Computed values

According to RPBE + harmonic transition-state theory on rescaled rev-vdW-DF2 geometries and vibrations, outward diffusion of O at the Si/Ti-terminated Ti5Si3(0001) surface (2.1 O atoms/nm², from its most stable site up to 2.15 Å deep to that on the surface) (remark: not checked against measurements) has a log10 of the rate constant in s⁻¹ (200 °C) of -0.1, a log10 of the rate constant in s⁻¹ (300 °C) of 2.2 and a log10 of the rate constant in s⁻¹ (400 °C) of 3.8.
At the PBEsol on HSE06 geometries level, Zn at the Ga position adjacent to Zn at the Ga position (Zn<sub>Ga</sub>–Zn<sub>Ga</sub>) in wurtzite GaN (No. 186) (charge -1, spin 1/2, about Cs symmetry, nucleus: Ga with 4 N at 1.92 to 1.95 Å, 1.92 Å from the atom with the most spin) shows a quadrupole coupling eQVzz/h of ⁶⁹Ga of -8.89 MHz and a net spin on the atom (in its Voronoi cell) of -0.001 electrons.
At the LC-ωPBE-D3(BJ)/SMD//B3LYP-D4 with no outer waters level, the binding of F⁻ to [Ba(H<sub>2</sub>O)<sub>9</sub>]²⁺ in water to give [BaF(H<sub>2</sub>O)<sub>7</sub>]⁺ and 2 H<sub>2</sub>O (remark: the same calculation in ωB97M-V/SMD missed its lab check; the method's mean absolute error on like measurements is 10.4 log units) shows a log10 of the binding constant at 25 °C of 8.2.
According to r²SCAN, a Zn atom (bonded to 4 O; 3.16 Å from the defect) at interstitial H (charge +1; as a hydroxyl; nearest metals Zn at 2.2 Å, Zn at 2.4 Å, Zn at 2.4 Å, Zn at 2.7 Å and In at 2.7 Å) in amorphous indium-zinc oxide (1:5 In:Zn) (remark: such values missed their lab check; a learned potential made the glass; includes a lasting rearrangement of the glass) has a quadrupole coupling C_Q of ⁶⁷Zn of 34.5 MHz and a field-gradient asymmetry η of 0.35.
At the harmonic transition-state theory on optB88-vdW//rev-vdW-DF2 level, the reaction Ru(chd)(CO)3* → Ru(chd)(CO)2* + CO* on Al-terminated RuAl(100) precovered with 22.3 Ru per nm² (1.61 nm² cell, chd: 1,3-cyclohexadiene) (remark: the same calculation in rev-vdW-DF2 missed its lab check on clean surfaces' barriers; the surface itself rearranges; the layer rearranges into a higher form than its reference, and a lower one may exist; an adsorbate's ring lies on the surface, and has nearly left its metal; it may split as it lands; the barrier may be too high, as the path starts above the reactants' lowest state; the search may have missed a lower arrangement of the layer; may be too fast, as any rise to the separated fragments isn't counted) shows a log10 of the forward rate constant in s⁻¹ (200 °C) of 8.6, a log10 of the forward rate constant in s⁻¹ (300 °C) of 9.4 and a log10 of the forward rate constant in s⁻¹ (400 °C) of 10.0.
At the LAK on r²SCAN geometries level, an O atom (bonded to 2 In and 1 Ga; 3.55 Å from the defect) at interstitial H (charge -1; as H on metal; nearest metals Ga at 1.6 Å, In at 2.0 Å, Zn at 3.0 Å, Ga at 3.1 Å and In at 3.5 Å) in amorphous In-Ga-Zn oxide (In:Ga:Zn = 2:3:1) (remark: such values missed their lab check; a learned potential made the glass; usually not the lowest form at this charge; includes a lasting rearrangement of the glass) shows a quadrupole coupling C_Q of ¹⁷O of 4.78 MHz.
According to DD-RSH-CAM, Sc at the Si position (Sc<sub>Si</sub>) in zinc-blende GeSi (No. 216) (remark: not converged with the cell's size; less sure for a partly filled d or f shell; a lower state may be missing; a charge may not be stable; this method missed its lab check) has a transition level above valence band (+1/0) of 0.02 eV and a transition level below conduction band (+1/0) of 0.99 eV.
At the ωB97X-D3(BJ) level, the transition state of the gas-phase protolysis Ir(CH2CHCHCH2)Cp + HCl → Ir(CH2CHCHCH2)Cl + CpH (singlet path) shows a H-C distance (forming bond) of 1.58 Å and a H-C Mayer bond order (forming bond) of 0.27.
According to harmonic transition-state theory on rev-vdW-DF2, the reaction Rh(hfac)(CO)* → Rh(hfac)* + CO* on Rh(100) (hfac: hexafluoroacetylacetonate) (remark: this method missed its lab check on barriers; a bond is so stretched that an adsorbate may be little more than its pieces) has a log10 of the backward rate constant in s⁻¹ (300 °C, per site at unit coverages) of 10.9.
According to LAK with a full core hole on r²SCAN geometries, an O atom (neighbours Zn at 1.98 Å (which has 6 O), Zn at 2.00 Å (4 O), In at 2.17 Å (5 O), In at 2.18 Å (6 O)) in InGaZnO<sub>4</sub> quenched into the amorphous state at 270 K ps⁻¹ (melt-quench model no. 7, without defects, 1 eV smearing, energy calibration from the experimental ZnO peak position) (remark: such values missed their lab check; a learned potential made the glass) has an onset of the O K-edge absorption (where the cross-section reaches 0.25 Mb) of 532.03 eV, a centroid of the O K-edge absorption (over 528 to 548 eV) of 538.40 eV, a peak energy of the O K-edge absorption (1st of 2 peaks) of 535.1 eV and a peak energy of the O K-edge absorption (2nd of 2 peaks) of 545.8 eV.
At the harmonic transition-state theory on optB88-vdW//rev-vdW-DF2 level, loss of one H atom from adsorbed CH<sub>3</sub>CH(CH<sub>3</sub>)NCH to the surface, forming CH<sub>3</sub>C(CH<sub>3</sub>)NCH* and H*, on Al-terminated NiAl(100) (remark: the same calculation in rev-vdW-DF2 missed its lab check on barriers) shows a log10 of the forward rate constant in s⁻¹ (200 °C) of 3.0, a log10 of the forward rate constant in s⁻¹ (300 °C) of 4.8, a log10 of the forward rate constant in s⁻¹ (400 °C) of 6.0 and a log10 of the backward rate constant in s⁻¹ (300 °C, per site at unit coverages) of 7.4.
According to PBEsol ΔSCF on r²SCAN+rVV10 geometries, an N atom (in C12H29N3Ta; bonded to 2 C and Ta; N-C 1.47 to 1.48 Å, N-Ta 2.03 Å) of the adsorbed product of the step O-H* + Ta(NtBu)(NEt2)3 → O-Ta(NtBu)(NEt2)2* + HNEt2 on hydroxylated monoclinic ZrO2(-111), with 4.5 bridging OH per nm² (coverage 0.75 per nm²) (remark: not checked against measurements; the product may have lower forms) has a core-level N 1s binding-energy shift (relative to N bonded to 2 C and Ta in gaseous Ta(NtBu)(NEt2)3) of -0.21 eV.
According to rev-vdW-DF2, cyclo[CH(SiH<sub>3</sub>)CHCHCHCH](ads) → cyclo[CH(SiH<sub>2</sub>)CHCHCHCH](ads) + H(ads) over Si-terminated Mo<sub>5</sub>Si<sub>3</sub> (110) (remark: this method missed its lab check; it probably has a faster way to split; no saddle was found on the path) has an energy of the proposed path's top above the adsorbed reactant of 0.15 eV and an energy of the proposed path's top relative to the gas-phase reactant of -1.62 eV.
According to LAK on r²SCAN geometries, AlSb (space group F-43m) doped with Ge to 1.1×10²¹ cm⁻³ (6.25% substitution of Sb) (ordered doping with neutral centers, lattice parameters constrained to undoped r2SCAN+rVV10 values, excluding spin-orbit coupling) (remark: not checked against measurements) has a band velocity relative to the undoped band's (corrected for the array's band folding, at the Fermi surface) of 1, a spectral weight kept by the unfolded band (at the Fermi surface) of 94 %, a share of the band on Ge (at the Fermi surface) of 7.4 % and a share of the band on the replaced atom before doping (at the Fermi surface) of 5.3 %.
At the r²SCAN+rVV10 level, the reaction Al(OH)* + 2 F* → Al vacancy + AlF2(OH)(g) at a top Al atom (originally bonded to 6 F) on α-AlF3(01-12) at its sixfold site (1.92 nm² cell) (remark: not checked against measurements) shows a desorption energy of the etch product of 6.13 eV.
According to rev-vdW-DF2 on r²SCAN+rVV10 geometries, one Hf atom on free-standing monolayer 1H-MoSe2 with two neighbouring empty Se columns (remark: the same calculation in r2SCAN+rVV10 missed its lab check; at its deepest site the atom has taken the place of one Mo, which it pushed off) has a binding energy (at its deepest site, against the free atom, positive if bound) of 6.86 eV and an energy relative to an adatom on the pristine sheet (at its deepest site) of -4.76 eV.
According to r²SCAN on r²SCAN+rVV10 geometries, an m-Hf<sub>0.5</sub>Zr<sub>0.5</sub>O<sub>2</sub> (001) slab in vacuum (P21/c, 2 cation layers) (hafnium and zirconium occupying alternate planes, 2 H<sub>2</sub>O added to each face of the 27 Å² cell) (remark: not checked against measurements; sensitive to the arrangement of H) has a magnitude of the difference between its faces' vacuum levels of 0.12 eV.
According to HSE, Mg at the Si position adjacent to S at the C position (Mg<sub>Si</sub>–S<sub>C</sub>) in 4H-SiC (4H polytype, charge +1, spin 1/2, on the quasi-cubic site of C and the quasi-cubic site of Si, about C1 symmetry, nucleus: S with 3 Si at 2.16 to 2.17 Å and 1 Mg at 2.36 Å, part of the defect, 3.29 Å from the atom with the most spin) (remark: the isotropic part lacks core polarization) has an isotropic ³³S hyperfine coupling a of -3.63 MHz and an axial ³³S hyperfine coupling b (A∥ = a + 2b) of 0.58 MHz.
According to r²SCAN+rVV10, the band of the antisymmetric C-H stretch of CH3 bonded to N (the lower in wavenumber of 2 such; 7 modes per cell) at the reacting site after the step Mg-O-H* + Hf(NMe2)4 → Mg-O-Hf(NMe2)3* + HNMe2 (earlier: MgCp2 binds at O-H and loses Cp as CpH, then H2O replaces the grafted group's Cp with OH, releasing CpH) on hydroxylated (101) face of α-cristobalite SiO<sub>2</sub> with 4.9 OH nm⁻² present as single silanols (1.6 nm² supercell) (remark: the product may have lower forms) has a mean length of the stretching bonds of 1.101 Å and a Cartesian force constant between the bond's two atoms (along the bond) of 27.5 eV/Å².
According to HSE06 on r²SCAN geometries, a Ga atom (bonded to 4 O; 3.49 Å from the defect) at an O vacancy (charge +2; the missing O was bonded to 3 In and 1 Ga; nearest metals In at 2.0 Å, In at 2.1 Å, Ga at 2.3 Å, In at 2.5 Å and Ga at 3.3 Å) in amorphous indium-gallium oxide (1:1 In:Ga) (remark: such values missed their lab check; a learned potential made the glass) has a quadrupole coupling C_Q of ⁷¹Ga of -18.3 MHz.
At the B3LYP-D4/C-PCM level, the oxidation of the Si-Si bond of SiH<sub>2</sub>-Si by peracetic acid with HF in water, on an edge of a ten-atom silicon cage capped with H as on a (100) face (cluster model) (microsolvated by 3 additional waters, 1 M etchant with its components preassociated, oxidation via a stepwise route) (remark: this method missed its lab check) shows a Gibbs energy rise at 25 °C (between the two points that set ωB97M-V's barrier) of 122.4 kJ/mol.
At the r²SCAN+rVV10 level, one Pd adatom at the A step of Ag(111), the step with a square microfacet (remark: this method missed its lab check on barriers) shows a hopping barrier on the upper terrace of 0.068 eV, a hopping barrier along the step's foot of 0.453 eV, a barrier for descending the step by a hop, from its upper edge of 0.761 eV, a Ehrlich-Schwoebel barrier by a hop (descent saddle less terrace saddle) of 0.679 eV, a barrier for descending the step by exchange, from its upper edge of 0.166 eV and a Ehrlich-Schwoebel barrier by exchange (descent saddle less terrace saddle) of 0.084 eV.
According to GGA-PBEsol, the band of the symmetric Mo-O stretch of O bonded to Cu and Mo (one mode per cell) at the reacting site after the step MoO2Cl2 → MoO2Cl* + Cl* on pristine Cu(111) (0.9 nm² supercell) (remark: the product may have lower forms) has a mean length of the stretching bonds of 1.735 Å.
At the RPBE//r²SCAN+rVV10 level, the etch step (*N)2(*NH)SiH + HF(g) + NH3(g) → (*N)2SiHF···*NH2 + NH3(g) (HF adding across the Si-N back bond (to *NH), with NH3 as the proton's relay) on β-Si<sub>3</sub>N<sub>4</sub>(0001) with 6.0 Si-H and 6.0 NH per nm² (1.50 nm² supercell) (remark: not checked against measurements) shows a co-adsorption energy of both molecules before reaction (negative if bound) of -0.56 eV, a reaction energy (from the separated reactants to the separated products) of 0.42 eV, a reaction energy (from the separated reactants to the adsorbed products, before desorption) of 0.71 eV and a desorption energy of the gaseous product of -0.29 eV.